## first saddle point along the reaction coordinate for In–As cleavage by OH⁻ in water (InAs modeled as an InCl2(H2O)-AsH2 cluster), 3 further explicit waters, etchant at 1 mol/L, hydrolysis; at this point: 3 H transfers
B3LYP-D4/C-PCM results
In-As distance (bond to the leaving group): 2.619 Å
magnitude of the imaginary frequency: 1050 cm-1